Calculated properties

We ran MS1 on the point defect Te_Sb⁰ in a sheet of SnBiSbTe4 (28-atom host supercell) (remark: doubtful) and found that its vacuum work function is 4.68 eV.
When the (10-10) surface plane of Sr6AlSb2 (space group P-62m) (slab thickness = 22.4 Å) is calculated with DFT-r2SCAN, the vacuum work function is 2.65 eV.
When the (110) surface plane of LaSc5Al4 (space group P4/mmm) (slab thickness = 9.5 Å) is calculated with DFT-HSE06, the vacuum work function is 3.43 eV.
We ran DFT-r2SCAN on the (110) surface plane of Nb3Au (space group P4/mmm) (slab thickness = 4.8 Å) and found that its vacuum work function is 4.28 eV.